First-principles data

With LAK on r2SCAN geometries, we obtain for heavily Ti-doped ZnO (P6₃mc) at a doping level of 5.9×10²⁰ cm⁻³ (1.39% of Zn replaced) (neutral dopants in a periodic supercell, undoped r2SCAN lattice parameters, without SOC) (remark: the same calculation in HSE06 missed its lab check; the Fermi level is uncertain) a Fermi energy referenced to the VBM of 2.615 eV and a blue shift of the absorption edge of 1.290 eV.
Calculations on substitutional Ge on the W site (GeW) in trigonal W2C (space group P-31m) (element-rich limits at μ_i = μ_i(pure element) or where a vacancy formation energy reaches zero, other compounds neglected) with PBEsol on r2SCAN geometries (remark: not checked against measurements) yield a solution energy of Ge under W-rich conditions, relative to bulk Ge of 2.80 eV and a solution energy of Ge under C-rich conditions, relative to bulk Ge of 2.70 eV.
Calculations on substitutional vanadium on the Zn site in cubic ordered Mg0.25Zn0.75Se (space group P-43m) (atomically ordered alloy, growth limit most favourable to defect formation, vanadium and zinc chemical potentials of -0.44 and 0 eV, respectively, measured from the elements) with r2SCAN with HSE06 band edges (remark: not checked against measurements) yield an E_f(q = +2, E_F = E_VBM) of -0.34 eV, an E_f(q = +1, E_F = E_VBM) of -0.43 eV, an E_f(q = 0, E_F = E_VBM) of 1.18 eV, an E_f(q = -1, E_F = E_VBM) of 4.39 eV and a defect formation energy with E_F halfway between the VBM and CBM of 0.89 eV.
Calculations on an In atom (bonded to 5 O; 3.57 Å from the defect) at an O vacancy (charge 0; the missing O was bonded to 3 In and 1 Zn; nearest metals In at 1.2 Å, In at 2.2 Å, In at 2.4 Å, Zn at 2.6 Å and In at 3.6 Å) in amorphous In-Zn-O with In:Zn = 2:1 with r2SCAN (remark: not checked against measurements; a learned potential made the glass; it may ionize in a larger cell; with the core hole its sign may differ) yield an initial-state contribution to the In 1s binding energy shift from the average over In atoms in the defect-free film of 0.12 eV and a defect-induced initial-state shift in the In 1s binding energy of the same atom of 0.27 eV.
Calculations on [Au(C2H3O2)2(H2O)2]⁺(aq) (square planar, singlet, ligand bound by 2 carboxyl O; ligand, in any protonation state: acetate) with B3LYP-D4/C-PCM with no outer waters yield a r(Au–O_carboxyl) of 1.997 Å and an Au–O(H2O) bond length of 2.032 Å.
Calculations on the reaction TiCl4 → TiCl3* + Cl* (dissociative adsorption) on uncovered Ir(111) surface (1.02 nm² surface cell) with r2SCAN+rVV10 yield a net Bader charge of the reacting Ti atom at the saddle point of 1.82 e and a net Bader charge of the reacting Cl atom at the saddle point of -0.42 e.
Calculations on the band of the C-H stretch of CH2 bonded to Al and C (the lower in wavenumber of 2 such; one mode per cell) at the reacting site after the step O-H* + AlEt3 → O-AlEt2* + C2H6 on OH-covered monoclinic HfO2(-111) (2.3 terminal OH nm⁻², 2.3 bridging OH nm⁻²) (cell area 1.3 nm²) with PBEsol (remark: not checked against measurements; the product may have lower forms) yield an IR intensity per cell with the field normal to the surface of 6.6 km/mol.
With ωB97M-V/SMD//B3LYP-D4, we obtain for the aqueous cleavage of the Si-N bond of Si(NH2)2(OH)-N(SiH3)2 (a cluster model of silicon nitride) by HO2⁻ (keeping its O-O bond) (3 further explicit waters, etchant at 1 mol/L, associative path) (remark: this method missed its lab check; the change with temperature is unreliable; ωB97M-V's Si-N barriers are far below those from measured etch rates) a largest free energy barrier at 80 °C measured from the reactants or any preceding minimum of 66.4 kJ mol⁻¹ and a decadic logarithm of the Eyring–Polanyi rate per bond in s⁻¹ at 80 °C with etchant at 1 mol dm⁻³ of 3.0.
Calculations on the aqueous conversion of [Mo(C4H4O6)(H2O)3]⁺ (octahedral, quartet, ligand bound by 1 alcohol OH and 2 carboxyl O, protonated at alcohol O and coordinated alcohol O) to [Mo(C4H4O6)(H2O)4]⁺ (octahedral, quartet, ligand bound by 1 alcohol O and 1 carboxyl O, protonated at alcohol O and carboxyl O) (balanced by liquid water; ligand, in any protonation state: L-tartrate) with PBE0-D3(BJ)/SMD//B3LYP-D4 with no outer waters (remark: not checked against measurements) yield a standard ΔG at 25 °C of 6.0 kJ mol⁻¹.
With LAK on r2SCAN geometries, we obtain for an H atom (of a hydroxyl; nearest O at 0.981 and 1.88 Å; its O has In at 2.16 Å (which has 6 O), In at 2.25 Å (5 O)) at interstitial H (charge +1; as a hydroxyl; nearest metals In at 2.6 Å, In at 2.6 Å, In at 2.6 Å, In at 2.8 Å and In at 3.4 Å) in amorphous In-Zn-O with In:Zn = 5:1 (remark: such values missed their lab check, which had only other elements; a learned potential made the glass) a ²H quadrupole coupling constant C_Q of 0.246 MHz and an asymmetry parameter of the nuclear quadrupole interaction of 0.07.
Calculations on a C atom (bonded to 3 H and C; one of 3 alike) of intact adsorbed (3-aminopropyl)triethoxysilane on Cu(111) (clean surface) (surface concentration Γ = 0.67 nm⁻²) with PBEsol ΔSCF on r2SCAN+rVV10 geometries (remark: not checked against measurements) yield a core-level C 1s binding-energy shift (relative to C bonded to 3 H and C in gaseous APTES, after adding the adsorbate-free surface's work function) of -0.84 eV.
Calculations on the reaction Si-O + HCl → Si-Cl + H-O of one molecule with one Si-O bond in non-crystalline La2Si2O7 (averaged over 2 representative bonds) with r2SCAN+rVV10 (remark: this method missed its lab check on reaction energies; a learned potential made the glass; the search is unsure in glasses with a metal; many such bonds gave no path; at some sites it includes a lasting rearrangement of the glass) yield a reaction energy ΔE referenced to the isolated molecule and the bare glass, negative if favorable of 1.94 eV.
Calculations on an O atom (bonded to 3 In and 1 Zn; 2.53 Å from the defect) at an O vacancy holding two H (charge +2; as one H on metal and a hydroxyl; the missing O was bonded to 2 In and 2 Zn; nearest metals In at 1.9 Å, Zn at 2.1 Å, Zn at 2.2 Å, In at 2.6 Å and Zn at 3.7 Å) in amorphous indium gallium zinc oxide with an atomic ratio of In:Ga:Zn = 5:1:3 with r2SCAN (remark: not checked against measurements; a learned potential made the glass; without the cell's charged background, about 0.2 eV higher per unit of positive charge; with the core hole its sign may differ) yield an initial-state contribution to the O 1s binding energy shift from the average over O atoms in the defect-free film of 0.33 eV and a defect-induced initial-state shift in the O 1s binding energy of the same atom of 0.04 eV.
With r2SCAN, we obtain for an O atom (bonded to 1 In, 1 Ga and 2 Zn; 3.41 Å from the defect) at an O vacancy (charge 0; the missing O was bonded to 2 In and 1 Zn; nearest metals In at 1.9 Å, Zn at 2.3 Å, Zn at 2.6 Å, In at 2.7 Å and Zn at 3.2 Å) in amorphous indium gallium zinc oxide with an atomic ratio of In:Ga:Zn = 2:1:2 (remark: not checked against measurements; a learned potential made the glass; it may ionize in a larger cell; with the core hole its sign may differ) an initial-state contribution to the O 1s binding energy shift from the average over O atoms in the defect-free film of 0.15 eV and a defect-induced initial-state shift in the O 1s binding energy of the same atom of -0.26 eV.
With r2SCAN, we obtain for a Zn atom (bonded to 4 O; 3.33 Å from the defect) at an O vacancy (charge +2; the missing O was bonded to 4 Zn; nearest metals Zn at 1.9 Å, Zn at 2.0 Å, Zn at 2.3 Å, Zn at 2.4 Å and Ga at 2.9 Å) in amorphous Ga-Zn-O with Ga:Zn = 1:5 (remark: not checked against measurements; a learned potential made the glass; without the cell's charged background, about 0.2 eV higher per unit of positive charge; with the core hole its sign may differ) an initial-state contribution to the Zn 1s binding energy shift from the average over Zn atoms in the defect-free film of -0.58 eV and a defect-induced initial-state shift in the Zn 1s binding energy of the same atom of 0.11 eV.
With r2SCAN, we obtain for an In atom (bonded to 5 O and 1 H; to 6 O without the defect; 1.94 Å from the defect) at an O vacancy holding one H (charge -1; as H on metal; the missing O was bonded to 3 In and 1 Zn; nearest metals In at 2.1 Å, Zn at 2.3 Å, In at 2.4 Å, In at 2.4 Å and In at 3.1 Å) in amorphous indium gallium zinc oxide with an atomic ratio of In:Ga:Zn = 1:3:6 (remark: not checked against measurements; a learned potential made the glass; it may ionize in a larger cell; metals trap two of the electrons, and in HSE06 such forms are almost never as stable as charge +1; without the cell's charged background, about 0.2 eV higher per unit of positive charge; with the core hole its sign may differ) an initial-state contribution to the In 1s binding energy shift from the average over In atoms in the defect-free film of -0.21 eV and a defect-induced initial-state shift in the In 1s binding energy of the same atom of 0.06 eV.
Calculations on near-interface H interstitial in GeO2/Ge(111) (d = 6.2 Å into Ge from interface 1, 2-fold Ge coordination for q = +1, 1-fold for q = -1) with HSE06 (remark: one site in one model; a metastable level; this method missed its lab check; includes rebonding) yield an E − E_v of Ge for the vertical -1 → 0 transition of -0.28 eV, a Franck-Condon shift in the final state of the -1 → 0 charge transition of 0.41 eV and a configuration coordinate displacement ΔQ for the 0/-1 transition of 10.5 amu^½ Å.
With r2SCAN, we obtain for Ti on Ga's site next to a vacancy of Ga in beta-Ga2O3 (space group C2/m) (charge -2, on the Ga site with 4 O at 1.84 to 1.87 Å) a mean Bader charge per atom for 2 O atoms lying 1.9 Å from the defect center of -1.25 e, a mean Bader charge per atom for 4 O atoms lying 2.0 Å from the defect center of -1.27 e, a mean Bader charge per atom for 4 Ga atoms lying 2.9 Å from the defect center of 1.97 e, a mean Bader charge per atom for 3 Ga atoms lying 3.4 Å from the defect center of 1.92 e and a mean Bader charge per atom for 2 O atoms lying 3.8 Å from the defect center of -1.27 e.
With RPBE on r2SCAN geometries, we obtain for the recoil ejection of Br from the surface of initially clean Mo(110) surface with Br at a coverage of 3.6 × 10¹⁴ cm⁻² (outward normal impulse on an outermost bromine atom bound to the surface via 3 molybdenum neighbors, 0.84 nm² simulation cell at 0 K) (remark: the same calculation in r2SCAN missed its lab check on differences between elements' cohesive energies) an unrelaxed removal energy of neutral Br (all atoms fixed) of 3.58 eV.
With r2SCAN, we obtain for a P-on-In antisite defect next to substitutional S on the P site (PIn–SP) in zinc blende InP (charge +1, C3v symmetry, local vibrational mode: the 3rd highest of 6 found about its light atoms, 2-fold degenerate, in a phonon gap) (remark: further local modes may be missing) a KE(defect S)/KE(mode) of 0.20, a mode kinetic energy fraction on the largest contributor of the 3 P neighbors 2.27 Å from the defect's P of 0.09, a weight in the mode's kinetic energy distribution (KED) of a single P at 2.27 Å from the defect P, 2nd highest of 3 such atoms of 0.09, a fraction of the mode's kinetic energy on one P atom 2.27 Å from the defect P (3rd largest among 3 such atoms) of 0.08, a normalised kinetic energy distribution (KED) weight of the P atom contributing more to the mode out of 2 nearby of 0.04 and a normalised kinetic energy distribution (KED) weight of the P atom contributing less to the mode out of 2 nearby of 0.04.
With PBEsol ΔSCF on HSE06 geometries, we obtain for a Si atom (bonded to 4 C at 1.81 to 1.90 Å; bonded to the added C; 5.8 Å into the 4H-SiC from the interface at the Si face (0001) of 4H-SiC) at interstitial C (charge -2; 6.6 Å into the 4H-SiC from the interface at the Si face (0001) of 4H-SiC) in a stack of SiO2 on the polar faces of 4H-SiC (remark: atoms' shifts narrowly missed their lab check; one small model of the interface; the frozen core made Si's shifts 12% too large in test molecules) a Si 2p XPS peak shift toward higher binding energy relative to the mean line inside defect-free 4H-SiC of -1.01 eV, a Si 2p core-level shift in the initial-state approximation, relative to the average for atoms inside the 4H-SiC in the absence of the defect of -0.96 eV and a Si 2p final-state shift with respect to the mean line in the interior of pristine 4H-SiC of -0.05 eV.
With r2SCAN, we obtain for P migration by the interstitial mechanism in TaSi2 (space group P6222) (on the way P takes a site of Si and pushes that atom out) (remark: not checked against measurements) an E_m along [001] (no ZPE) of 0.80 eV and a ZPE-corrected diffusion barrier along [001] of 0.78 eV.
Calculations on gaseous Si(CH2SiMe3)F3 (name: trifluoro(trimethylsilylmethyl)silane) with binary-encounter-Bethe (BEB) theory on G0W0 levels//ωB97X-D3(BJ) (remark: not checked against measurements) yield a total electron-impact ionization cross section at 12 eV of 0.235 Å², a total electron-impact ionization cross section at 15 eV of 1.52 Å², a total electron-impact ionization cross section at 20 eV of 5.74 Å², a total electron-impact ionization cross section at 30 eV of 12.6 Å², a total electron-impact ionization cross section at 50 eV of 18.7 Å² and a total electron-impact ionization cross section at 70 eV of 20.3 Å².
Calculations on monoclinic (P21/c) HfO2 with uncompensated vacancies on 3.12% of the O sites (clamped to the polar phase's (001) plane at +2% biaxial strain, in its own lowest orientation, Hf32O62 cell) with HSE06 on r2SCAN+rVV10 geometries (remark: not checked against measurements) yield a calculated band gap (counting any defect levels) of 2.0 eV.